{"formula": "hexagonal WSi2", "sg": "P6_222", "xc": "DFT (PBE)", "remark": "doubtful: it includes the strain energy of another functional's geometry", "energy relative to the MoSi2-type phase [meV/atom]": 69.71}